First-principles data

formula	space group	system	method	remark	result
trigonal In2AlAs3	P3m1	-2.4% uniaxial strain along [11-20]	MACE-MPA-0 (machine-learned potential)	-	strain energy per atom 3.247 meV atom⁻¹; applied uniaxial stress (σ > 0 for tension) -1.599 GPa
rhombohedral Ge3Si3N8	R3	-1.2% biaxial strain in the (0001) plane	DFT-PBEsol	doubtful	strain energy per atom 5.357 meV atom⁻¹
cubic sodium molybdate	Fd-3m	+2% biaxial strain in the (001) plane, other dimensions held	BLYP	-	strain energy per atom 4.024 meV atom⁻¹; ⟨σ∥⟩ (tension positive) 2.129 GPa
Mg2SnSiO6	R3	+3.6% uniaxial strain along [0001], other dimensions held	MACE-MPA-0+D3(BJ) (machine-learned potential)	-	strain energy per atom 10.36 meV atom⁻¹; applied uniaxial stress (σ > 0 for tension) 8.656 GPa
Ag6SnSb	Pmm2	+2% biaxial strain in the (001) plane	DFT-PBE	doubtful	strain energy per atom 4.628 meV atom⁻¹
tetragonal bismuth oxyselenide	I4/mmm	+1.6% biaxial strain in the (110) plane	DFT-PBE	doubtful: it includes the strain energy of another functional's geometry	strain energy per atom -4.664 meV atom⁻¹
AlSn	P-6m2	-3% uniaxial strain along [0001]	PET-OMAD-S (machine-learned potential)	-	strain energy per atom 7.267 meV atom⁻¹; applied uniaxial stress (σ > 0 for tension) -3.357 GPa
trigonal GaAl2AsSb2	P3m1	-2.25% biaxial strain in the (0001) plane	DFT-PBE	-	strain energy per atom 11.12 meV atom⁻¹; ⟨σ∥⟩ (tension positive) -2.899 GPa
trigonal SnGe3	P3m1	+1% biaxial strain in the (11-20) plane	SevenNet-l3i5 (machine-learned potential)	-	strain energy per atom 1.342 meV atom⁻¹; ⟨σ∥⟩ (tension positive) 0.800 GPa
tetragonal Ti2CN	P4/mmm	+2% uniaxial strain along [100]	PET-OMat-S (machine-learned potential)	-	strain energy per atom 4.969 meV atom⁻¹; applied uniaxial stress (σ > 0 for tension) 8.052 GPa
orthorhombic InAl3Sb4	Pmm2	-1.5% biaxial strain in the (100) plane	MACE-MPA-0 (machine-learned potential)	-	strain energy per atom 4.104 meV atom⁻¹; ⟨σ∥⟩ (tension positive) -1.416 GPa
GeSi2N4	Cc	-2.4% uniaxial strain along [010], other dimensions held	PET-MAD-S 1.6+D3(BJ) (machine-learned potential)	-	strain energy per atom 8.953 meV atom⁻¹; applied uniaxial stress (σ > 0 for tension) -12.07 GPa
tetragonal HfZr2NbO8	P-4m2	+0.75% biaxial strain in the (001) plane	PET-OMAD-S (machine-learned potential)	-	strain energy per atom 2.233 meV atom⁻¹; ⟨σ∥⟩ (tension positive) 4.338 GPa
BaSe3	P-421m	+1.5% uniaxial strain along [100]	PET-OMat-S (machine-learned potential)	-	strain energy per atom 0.495 meV atom⁻¹; applied uniaxial stress (σ > 0 for tension) 0.355 GPa
Co2Al13Cd	Amm2	-0.5% biaxial strain in the (001) plane	CHGNet 0.3.0 (machine-learned potential)	doubtful: it relaxed to a cell whose proportions differ from the given one's by over 8%	strain energy per atom 0.225 meV atom⁻¹; ⟨σ∥⟩ (tension positive) -0.403 GPa
FeSi-type RuSi	P213	+0.75% biaxial strain in the (110) plane	DFT-PBE	-	strain energy per atom 1.835 meV atom⁻¹; ⟨σ∥⟩ (tension positive) 2.921 GPa
AlBN2	P3m1	-1.2% uniaxial strain along [0001]	CHGNet 0.3.0 (machine-learned potential)	-	strain energy per atom 1.406 meV atom⁻¹; applied uniaxial stress (σ > 0 for tension) -4.747 GPa
LiScF4	R-3m	+1.5% shear strain between [0001] and [1-100]	PET-OMat-S (machine-learned potential)	-	strain energy per atom 0.215 meV atom⁻¹; shear stress component 0.433 GPa
trigonal Ge5Si3	P3m1	-1.2% uniaxial strain along [0001]	GFN1-xTB (tight binding)	-	strain energy per atom 1.300 meV atom⁻¹; applied uniaxial stress (σ > 0 for tension) -1.484 GPa
tetragonal Fe2Pt3Pd3	P4mm	+2.4% biaxial strain in the (001) plane	PET-OMat-S (machine-learned potential)	-	strain energy per atom 10.06 meV atom⁻¹; ⟨σ∥⟩ (tension positive) 4.333 GPa
rhombohedral AlBiFe2O6	R3	+1.5% uniaxial strain along [0001]	PET-OMat-S (machine-learned potential)	-	strain energy per atom 1.325 meV atom⁻¹; applied uniaxial stress (σ > 0 for tension) 2.451 GPa
orthorhombic BaPbZr2O6	Pmm2	+1.5% biaxial strain in the (010) plane	DFT-PBE	-	strain energy per atom 4.557 meV atom⁻¹; ⟨σ∥⟩ (tension positive) 3.217 GPa
wurtzite magnesium oxide	P63mc	-2% biaxial strain in the (10-10) plane	r²SCAN+D3(BJ)	-	strain energy per atom 4.565 meV atom⁻¹; ⟨σ∥⟩ (tension positive) -2.786 GPa
CuF2	P42/mnm	-2.4% biaxial strain in the (001) plane	MACE-MPA-0 (machine-learned potential)	-	strain energy per atom 3.065 meV atom⁻¹; ⟨σ∥⟩ (tension positive) -1.952 GPa